Calculations on Hg4SSe3 in Cm with MACE-MPA-0 (machine-learned potential) yield a bulk modulus of 41 GPa.
With PET-OMat-S (machine-learned potential), we obtain for HfZrNb2N4 in Pmm2 a volume of 11.4 Å³/atom.
Calculations on trigonal GaIn3Se3S in P3m1 (-2% (0001) biaxial strain) with r²SCAN+D3(BJ) yield a strain normal to the (0001) plane of 1.219 %.
Calculations on monoclinic Ni2PtCoSi4 in P2_1/m (+1.6% (001) biaxial strain) with GFN1-xTB (tight binding) (remark: doubtful: it relaxed to a cell whose proportions differ from the given one's by over 8%) yield a volume of 14.1 Å³/atom.
Calculations on a 2D sheet of CoCl2 (uniaxially strained by +1.5% along a shortest lattice vector, transverse dimensions unchanged) with PW91 yield a net magnetic moment of 1.00 μB/atom.
With PBEsol, we obtain for orthorhombic AlMnF5 in Immm a net magnetic moment of 0.71 μB/atom.
Calculations on tetragonal Al2BiScO6 in I-42m (pressure: 5 GPa) with LDA yield a theoretical band gap of 2.74 eV.
With PBEsol+D3(BJ), we obtain for trigonal InB2N2Sb in P3m1 a density of states within about 0.2 eV of the Fermi level of 0.128 states/eV per atom.
With SevenNet-l3i5 (machine-learned potential), we obtain for triclinic WGaAl5O12 in P1 (remark: without LO-TO splitting) a highest zone-center phonon frequency of 847 cm-1.
With MACE-MPA-0 (machine-learned potential), we obtain for rhombohedral MoNb2Hf2C5 in R-3m a bulk modulus of 301 GPa.
Calculations on tetragonal CoCrAs in P4/nmm with PET-OMat-S (machine-learned potential) yield a volume of 13.0 Å³/atom.
Calculations on tetragonal AuCoFe2 in P4/mmm (-4.5% (110) biaxial strain, out-of-plane dimension fixed) with PBE yield a shortest distance from Au to its first shell of neighbours of 2.578 Å and a longest distance from Au to its first shell of neighbours of 3.014 Å.